corundum-type In2O3 (R-3c)
functional: LAK
theoretical band gap: 1.86 eV
experiment: band gap = 3.0 eV (corundum type, approximate)

GePbCSn (P3m1)
functional: RPBE
mean Fermi velocity ⟨v_F⟩: 3.295 10⁵ m/s